- gaseous HfS2⁻, doublet, anion of: hafnium disulfide: ωB97X-D3(BJ) center–ligand internuclear distance R(Hf–S) 2.263 Å, θ(S–Hf–S) 124 °